DFT results

Calculations on the cleavage of the Si-N bond in Si(OH)$_{3}$-NH$_{2}$ (a Si3N4 model cluster) by aqueous F⁻ (1 further explicit water, etchant at 1 mol/L, associative path) with r2SCAN-D4/SMD//B3LYP-D4 (remark: this method missed its lab check; with so few waters the separated reactants lie too high, so the etchant seems too reactive) yield a Gibbs energy of the reactant complex relative to the separated reactants (25 °C) of -17.7 kJ/mol, a Gibbs energy of the first transition state relative to the separated reactants (Si-F forms, 25 °C) of 6.2 kJ/mol, a Gibbs energy of the first intermediate relative to the separated reactants (adduct, 25 °C) of -8.4 kJ/mol, a Gibbs energy of the second transition state relative to the separated reactants (H transfer, 25 °C) of 0.1 kJ/mol, a Gibbs energy of the second intermediate relative to the separated reactants (adduct, 25 °C) of -3.3 kJ/mol and a Gibbs energy of the third intermediate relative to the separated reactants (adduct, 25 °C) of -10.7 kJ/mol.
Calculations on Si–O bond cleavage in SiF$_{3}$-OSi(OH)$_{3}$ (a cluster model of SiO$_{2}$) by H$_{2}$F$_{3}$⁻ in aqueous solution (3 extra explicit H2O, [etchant] = 1 M, associative pathway) with PBE0-D3(BJ)/SMD//B3LYP-D4 (remark: this method missed its lab check) yield a Gibbs energy of the reactant complex relative to the separated reactants (25 °C) of 1.3 kJ/mol, a Gibbs energy of the first transition state relative to the separated reactants (Si-F forms, 25 °C) of 10.4 kJ/mol, a Gibbs energy of the first intermediate relative to the separated reactants (adduct, 25 °C) of -23.2 kJ/mol, a Gibbs energy of the second transition state relative to the separated reactants (Si-F forms and H transfer, 25 °C) of 3.8 kJ/mol, a Gibbs energy of the second intermediate relative to the separated reactants (adduct, 25 °C) of -17.9 kJ/mol and a Gibbs energy of the third intermediate relative to the separated reactants (adduct, 25 °C) of -25.8 kJ/mol.
Calculations on the aqueous oxidation of the Ge-Si bond of GeH2(SiH3)-SiH3 (a cluster model of SiGe) by HO2⁻ (3 further explicit waters, etchant at 1 mol/L, multistep oxidation) with ωB97M-V/C-PCM//B3LYP-D4 (remark: this method missed its lab check) yield a Gibbs energy of the reactant complex relative to the separated reactants (25 °C) of 25.0 kJ/mol, a Gibbs energy of the first transition state relative to the separated reactants (Si-O forms, 25 °C) of 31.7 kJ/mol, a Gibbs energy of the intermediate relative to the separated reactants (with the bond whole, 25 °C) of 1.2 kJ/mol, a Gibbs energy of the second transition state relative to the separated reactants (Ge-O forms, Ge-Si breaks and O-O breaks, 25 °C) of 37.3 kJ/mol and a Gibbs energy of the product complex relative to the separated reactants (25 °C) of -419.2 kJ/mol.
Calculations on the aqueous cleavage of the Ge-H bond of GeF3-H by HF (3 further explicit waters, etchant at 1 mol/L, associative path) with r2SCAN-D4/SMD//B3LYP-D4 (remark: this method missed its lab check) yield a Gibbs energy of the reactant complex relative to the separated reactants (25 °C) of 29.2 kJ/mol, a Gibbs energy of the first intermediate relative to the separated reactants (adduct, 25 °C) of 8.6 kJ/mol, a Gibbs energy of the second transition state relative to the separated reactants (Ge-F forms and H transfer, 25 °C) of 46.9 kJ/mol, a Gibbs energy of the second intermediate relative to the separated reactants (adduct, 25 °C) of 0.0 kJ/mol, a Gibbs energy of the third transition state relative to the separated reactants (Ge-H breaks and H transfer, 25 °C) of 60.1 kJ/mol and a Gibbs energy of the product complex relative to the separated reactants (25 °C) of -38.7 kJ/mol.